Ru3Ti (#139) by PET-OMAD-S (machine-learned potential) => energy of formation -0.2 eV per atom
InN2Sc (#160) by LDA => energy of formation -1.1 eV per atom
C2VZr (#160) by SCAN (remark: doubtful: it includes the strain energy of another functional's geometry) => energy of formation -0.1 eV per atom
CdSe2Sn (#115) by r²SCAN => energy of formation -0.4 eV per atom